Calculated properties

Re4Ta5Ti (P4/mmm, #123) was studied in r²SCAN, where its magnetic moment equals 0.00 Bohr magnetons per atom.
Within r²SCAN+rVV10, CsCdInSb2 (P3m1) is found to have a magnetic moment of 0.00 Bohr magnetons per atom.
Within r²SCAN+rVV10, Ag3YSe3 (P-1, #2) is found to have a magnetic moment of 0.00 Bohr magnetons per atom.
Within r²SCAN, scandium oxysulphide (Sc2O2S) (P-3m1, #164) is found to have a magnetic moment of 0.00 Bohr magnetons per atom.